When the intermediate in the aqueous oxidation of the Si-Si bond of SiH(OH)2-SiH3 (a cluster model of silicon) by H2O2 with NH3 (3 further explicit waters, etchant at 1 mol/L, its parts already together, multistep oxidation; at this point: adduct) is calculated with ωB97M-V/SMD//B3LYP-D4, the WBI of the Si–Si bond to the leaving group is 0.85, the IAO partial charge of the central Si is 1.25 e and the leaving Si atom charge (IAO) is 0.24 e.
When the second transition state in the aqueous oxidation of the Si-Si bond of SiH(SiH3)(OH)-SiH3 (a cluster model of silicon) by H2O2 with HCl (3 further explicit waters, etchant at 1 mol/L, its parts already together, multistep oxidation; at this point: 2 Si-O bonds form, Si-Si breaks, O-O breaks and H transfer) is calculated with ωB97M-V/SMD//B3LYP-D4, the WBI of the Si–Si bond to the leaving group is 0.79, the IAO partial charge of the central Si is 0.75 e, the leaving Si atom charge (IAO) is 0.40 e and the Wiberg bond index (WBI) for the incipient Si–O bond is 0.05.
When the second transition state for aqueous F⁻ cleaving the Si-Si bond of the Si model cluster Si(SiH3)(OH)2-SiH3 (2 further explicit waters, etchant at 1 mol/L, associative path; at this point: Si-Si breaks) is calculated with ωB97M-V/SMD//B3LYP-D4, the WBI of the Si–Si bond to the leaving group is 0.32, the IAO partial charge of the central Si is 1.45 e and the leaving Si atom charge (IAO) is -0.19 e.
When the third transition state in the aqueous oxidation of the Si-Si bond of SiH3-SiH3 (a cluster model of silicon) by HO2⁻ (no further explicit waters, etchant at 1 mol/L, multistep oxidation; at this point: Si-O forms, Si-Si breaks and O-O breaks) is calculated with ωB97M-V/SMD//B3LYP-D4, the WBI of the Si–Si bond to the leaving group is 0.65, the IAO partial charge of the central Si is 0.72 e and the leaving Si atom charge (IAO) is 0.24 e.
When the first transition structure for solution-phase (water) oxidation of the Si–Si linkage of SiH2(SiH3)–SiH3, a silicon cluster model, by HO2⁻ (1 further explicit water, etchant at 1 mol/L, multistep oxidation; at this point: Si-O forms) is calculated with ωB97M-V/SMD//B3LYP-D4, the WBI of the Si–Si bond to the leaving group is 0.99, the IAO partial charge of the central Si is 0.21 e and the leaving Si atom charge (IAO) is 0.45 e.
We ran ωB97M-V/SMD//B3LYP-D4 on the transition state in the aqueous cleavage of the Si-Si bond of SiH3-SiH3 (a cluster model of silicon) by water (1 further explicit water, in pure water, direct path with no adduct; at this point: Si-O forms, Si-Si breaks and H transfer) and found that its WBI of the Si–Si bond to the leaving group is 0.35, its IAO partial charge of the central Si is 0.87 e, its leaving Si atom charge (IAO) is -0.15 e and its Wiberg bond index (WBI) for the incipient Si–O bond is 0.55.
We ran ωB97M-V/SMD//B3LYP-D4 on the first intermediate in the aqueous cleavage of the Si-Si bond of Si(OH)3-SiH2F (a cluster model of silicon) by OH⁻ (3 further explicit waters, etchant at 1 mol/L, associative path; at this point: adduct) and found that its WBI of the Si–Si bond to the leaving group is 0.83, its IAO partial charge of the central Si is 1.52 e and its leaving Si atom charge (IAO) is 0.74 e.
When the first intermediate in the aqueous cleavage of the Si-Si bond of Si(OH)3-SiF3 (a cluster model of silicon) by HF2⁻ (3 further explicit waters, etchant at 1 mol/L, associative path; at this point: adduct) is calculated with ωB97M-V/SMD//B3LYP-D4, the WBI of the Si–Si bond to the leaving group is 0.71, the IAO partial charge of the central Si is 1.59 e, the leaving Si atom charge (IAO) is 1.46 e and the new-bond Si–F Wiberg index is 0.46.
When the second transition state in the aqueous oxidation of the Si-Si bond of SiHF2-SiH3 (a cluster model of silicon) by H2O2 with HF (3 further explicit waters, etchant at 1 mol/L, its parts already together, multistep oxidation; at this point: 2 Si-O bonds form, Si-Si breaks and O-O breaks) is calculated with ωB97M-V/SMD//B3LYP-D4, the WBI of the Si–Si bond to the leaving group is 0.74, the IAO partial charge of the central Si is 1.40 e, the leaving Si atom charge (IAO) is 0.33 e and the Wiberg bond index (WBI) for the incipient Si–O bond is 0.04.
When the first transition state in the aqueous cleavage of the Si-Si bond of Si(OH)F-Si on an edge of a ten-atom cage cut from silicon and capped with H, as on a (100) face (a cluster model of silicon) by water (helped by NH3) (3 further explicit waters, etchant at 1 mol/L, associative path; at this point: Si-O forms and H transfer) is calculated with ωB97M-V/SMD//B3LYP-D4, the WBI of the Si–Si bond to the leaving group is 0.91, the IAO partial charge of the central Si is 1.15 e, the leaving Si atom charge (IAO) is -0.01 e and the Wiberg bond index (WBI) for the incipient Si–O bond is 0.26.
We ran ωB97M-V/SMD//B3LYP-D4 on the intermediate in the aqueous oxidation of the Si-Si bond of SiH3-SiH3 (a cluster model of silicon) by HO2⁻ (2 further explicit waters, etchant at 1 mol/L, multistep oxidation; at this point: with the bond whole) and found that its WBI of the Si–Si bond to the leaving group is 0.96, its IAO partial charge of the central Si is 0.31 e and its leaving Si atom charge (IAO) is 0.54 e.
We ran ωB97M-V/SMD//B3LYP-D4 on the second intermediate in the aqueous oxidation of the Si-Si bond of SiF3-SiH3 (a cluster model of silicon) by H2O2 with NH3 (3 further explicit waters, etchant at 1 mol/L, its parts already together, multistep oxidation; at this point: adduct) and found that its WBI of the Si–Si bond to the leaving group is 0.86, its IAO partial charge of the central Si is 1.65 e, its leaving Si atom charge (IAO) is 0.27 e and its new-bond Si–O Wiberg index is 0.56.